First-principles data

We ran r2SCAN+rVV10 on dichlorobis(cyclopentadienyl)hafnium adsorbed on a full inhibitor layer of aniline (bound by aniline + OH* → C6H6N* + H2O; 4.2 per nm²) on a-HfO₂ (6.7 OH/nm²) (1.19 nm² of surface per supercell) (remark: one patch of a glass that a learned potential made) and found that its shortest distance from the molecule's Cl to an inhibitor's H is 2.75 Å, its elevation of the precursor's Hf above the highest non-hydrogen atom of the undisturbed layer is 1.6 Å and its net Bader charge of the adsorbed molecule is 0.00 e. We ran B2GP-PLYP-D3(BJ)//ωB97X-D3(BJ) on the gas-phase dissociative ionization e⁻ + TaOBr → TaO⁺ + Br + 2 e⁻ (remark: not checked against measurements; a ground state's spin is unsure) and found that its thermochemical threshold Eth(0 K) is 11.61 eV. We ran ωB97M-V/SMD//B3LYP-D4 on the intermediate in the aqueous cleavage of the Si-O bond of Si(CH3)2(OH)-OH (a cluster model of a low-k organosilicate) by HF2⁻ (3 further explicit waters, etchant at 1 mol/L, associative path; at this point: adduct) and found that its bond order (Wiberg) of the Si–O linkage to the departing fragment is 0.30, its q_IAO(central Si) is 1.73 e, its partial charge on the leaving oxygen from intrinsic atomic orbital analysis is -0.75 e and its Wiberg bond order of the new Si–F bond is 0.50. We ran r2SCAN + a Boltzmann size-effect model on rock-salt HfN ((001) single crystal, transport along [110], fully diffuse surface scattering (p = 0)) (remark: not checked against measurements; its bulk resistivity comes from a calculation that missed its lab check) and found that its electrical resistivity at T = 295 K for a square cross-section interconnect line with 5 nm width is 28.2 micro-ohm cm, its electrical resistivity at T = 295 K for a square cross-section interconnect line with 10 nm width is 21.4 micro-ohm cm and its electrical resistivity at T = 295 K for a square cross-section interconnect line with 20 nm width is 18.2 micro-ohm cm. When wurtzite Al0.83Sc0.17N with La on 2.08% of the cation sites (stress-free, one quasi-random Al39Sc8LaN48 cell) is calculated with PBEsol (remark: not checked against measurements), the unit-cell dimension a is 3.201 Å and the unit-cell parameter c is 5.036 Å. When the Fe_{B} defect in hexagonal BN is calculated with HSE06 (remark: less sure for a partly filled d or f shell; a charge may not be stable; the host's gap may be too narrow; this method missed its lab check), the (1-/2-) level relative to the valence band maximum is 5.24 eV and the (1-/2-) level's depth below the conduction band minimum is 0.27 eV. When gaseous PH2(vinyl)⁺ (doublet, cation of: vinylphosphine) is calculated with ωB97X-D3(BJ), the zero-point energy is 1.639 eV, the lowest harmonic frequency is 274 cm-1 and the highest vibrational frequency in the harmonic approximation is 3269 cm-1. We ran rev-vdW-DF2 on adsorbed MoO₂Cl₂ on Mo(110) with preadsorbed Si at 10.7 atoms/nm² (slab area 1.12 × 10⁻¹⁴ cm² per cell) (remark: an adsorbed state may be short-lived) and found that its sum of net atomic Bader charges over the adsorbate is -1.40 e, its work function change upon adsorption, ΔΦ is 0.30 eV and its largest harmonic frequency of the adsorbed species is 991 cm-1. We ran RPBE//r2SCAN+rVV10 on the reaction GaCl* + F* + HCl(g) → GaCl2* + HF(g) at the added Ga atom (originally bonded to 6 F) on GaF₃(011̄2) carrying one additional GaF₃ formula unit (periodic surface cell, 2.01 nm² in area) (remark: not checked against measurements) and found that its reaction energy of the ligand uptake step is -0.07 eV. We ran r²SCAN on the (103) twin in C54-type TiSi₂ (in the a<b<c setting) (remark: not checked against measurements) and found that its GB energy is 0.776 J/m² and its excess volume divided by interface area, δV is 0.08 Å. We ran r2SCAN+rVV10 on Al/Nb co-doped orthorhombic Pbcn HfO₂ with 12.5% Al and 12.5% Nb on the cation sites (no applied stress, one SQS realization with cell contents Hf₂₄Al₄Nb₄O₆₄) and found that its Q_Bader(Al), mean is 2.60 e, its Q_Bader(Hf), mean is 2.73 e, its Q_Bader(Nb), mean is 2.89 e and its Q_Bader(O), mean is -1.37 e. We ran r2SCAN-D4//ωB97X-D3(BJ) on the gas-phase dissociative ionization e⁻ + Zr(OMe)2 → Zr(OMe) + OCH3⁺ (rearranged) + 2 e⁻ (remark: not checked against measurements; a ground state's spin is unsure) and found that its thermochemical threshold Eth(0 K) is 12.31 eV. We ran r²SCAN on N on O's site next to interstitial H in alpha-Al2O3 (space group R-3c) (in its lowest form at each charge) (remark: the pair may not be bound; not checked against measurements) and found that its (0/2-) level relative to the valence band maximum is 6.04 eV, its pressure coefficient of ε(0/-2) − EV is 18 meV/GPa and its d[EC − ε(0/-2)]/dP is 32 meV/GPa. When wurtzite Al0.83Sc0.17N with Ga on 16.7% of the cation sites (stress-free, one quasi-random Al32Sc8Ga8N48 cell, uniform polarization reversal through the layered hexagonal structure) is calculated with r2SCAN+rVV10 (remark: not checked against measurements), the switching barrier Eb is 204.0 meV per formula unit and the energy difference between the reversed and initial states at fixed dopant positions is 2.3 meV per formula unit. When fcc Rh(100) slab with one N adsorbate atom per surface supercell (lateral cell area of 116 Å²) is calculated with LAK + Boltzmann transport (remark: the same calculation in r2SCAN missed its lab check), the diffuse scattering fraction 1 - p (0 for specular scattering) is 0.588, the dρ/d(1/t) per surface in the thick-film limit is 3.88 μΩ cm nm, the diffuse-scattering cross-section of a single defect is 17.1 Å² and the rise in ρd above the clean-surface value, normalised to one defect per nm² is 1.13 μΩ cm nm. When isolated Pt atom on free-standing monolayer 1H-MoS₂ with one Nb-for-Mo substitution is calculated with rev-vdW-DF2 on r2SCAN+rVV10 geometries (remark: the same calculation in r2SCAN+rVV10 missed its lab check), the binding energy at the global-minimum site with respect to the free atom, positive if bound is 3.49 eV, the saddle-point energy for permeation relative to the free atom is 0.47 eV, the energy of the lowest-energy site referenced to the adatom on the pristine sheet is -0.41 eV and the transition-state energy of through-layer migration, adatom on the pristine layer as reference is 3.56 eV. We ran harmonic transition-state theory on RPBE//rev-vdW-DF2 on Co(CH₂CCH₂)(CO)* dissociation into Co(CH₂CCH₂)* and CO* on Co(0001) and found that its log10 of the forward rate coefficient in s⁻¹ at 200 °C is 9.7, its log10 of the forward rate coefficient in s⁻¹ at 300 °C is 10.3, its log10 of the forward rate coefficient in s⁻¹ at 400 °C is 10.8 and its log10 of the backward rate constant in site⁻¹ s⁻¹ at 300 °C and unit coverages is 11.2. When the etch step H2O2(g) → H2O (near the surface, with no covalent bond to it) + O (on the site's own Si and its neighbour Si), with the surface's Si-Si parted (the first reaction of H2O2 near the Si-H end group's bond of (*Si)2(*SiH)SiH) on Si(100)-(2×1), with one H on each dimer atom (1.18 nm² cell) is calculated with transition-state theory on RPBE//r2SCAN+rVV10 (remark: r2SCAN+rVV10 missed its lab check on barriers; another bond may react more easily), the lg(r/s⁻¹) per free surface site at 25 °C, starting from the gas at a pressure of 1 Torr is -12.0, the lg(r/s⁻¹) per free surface site at 250 °C, starting from the gas at a pressure of 1 Torr is -5.8 and the lg(r/s⁻¹) per free surface site at 600 °C, starting from the gas at a pressure of 1 Torr is -2.2. When an O vacancy in amorphous In-Ga-Zn oxide (In:Ga:Zn = 2:3:1) (174-atom sample no. 3, Fermi level at the conduction band minimum, against ½O2) is calculated with r²SCAN (remark: a learned potential made the glass; not checked against measurements), the E_f + Em (lowest formation energy, long-range migration barrier), q = +2 is 3.56 eV. We ran r2SCAN+rVV10//rev-vdW-DF2 on the reaction CNH* → CN* + H* on Si-terminated PtSi(011) (axes b < a < c) (remark: not checked against measurements) and found that its reaction energy with each species adsorbed separately is -1.23 eV. When an ordered monolayer of the thiol C8H18S (R-SH → RS* + ½ H2, R = octyl) on bare Ta(110) substrate is calculated with rev-vdW-DF2 (remark: this kind of calculation missed its lab check), the molecular areal density of lowest energy per molecule (candidates 3.72, 4.35 and 5.21) is 3.72 molecules/nm². When an O vacancy with 2 La in place of 2 Hf beside it near the interface of amorphous HfO2 on amorphous In3GaZn2O8 (0.1 Å into the amorphous HfO2 from interface 1) is calculated with r²SCAN (remark: one site in one model; a lower structure may be missing; not checked against measurements), the passivation reaction energy (negative if exothermic) exchanging atoms with double hcp La and hcp Hf (Fermi level at mid-gap of amorphous In3GaZn2O8) is 4.67 eV. We ran optB88-vdW//rev-vdW-DF2 on the formation of TiCpCl2* + AlH(CH₃)₂Cl* from TiCpCl3* + AlH(CH₃)₂* on the Al-terminated Al₃Ti(110) slab (remark: the same calculation in rev-vdW-DF2 missed its lab check) and found that its transition-state energy relative to the separately adsorbed reactants is 0.15 eV. We ran PBEsol ΔSCF on HSE06 geometries on a Si atom (bonded to 1 Cl at 2.07 Å and 3 Si at 2.30 to 2.37 Å; bonded to the added Cl; 0.9 Å into the Si from the interface) at a Si dangling bond (backed by three Si, a centre of the Pb family) with added Cl (charge 0; 0.2 Å into the Si from the interface) in a stack of SiO₂ on (001) silicon (model 3) (remark: atoms' shifts narrowly missed their lab check; one small model of the interface; the frozen core made Si's shifts 12% too large in test molecules) and found that its ΔBE (Si 2p, same atom, with defect minus without) is 0.65 eV, its Si 2p chemical shift due to initial-state effects, relative to the same atom in the defect-free system is 0.68 eV and its final-state contribution to the Si 2p core-level shift relative to the same atom without the defect is -0.03 eV.